Calculated properties

[GGA-PBEsol] Sn3BiSbSe6 (space group P312) (remark: doubtful: the cell and its end members may not have kept one structure): energy of mixing from Sn3Sb2Se6 and Sn3Bi2Se6 in the P-31m structure = 1.015 meV/atom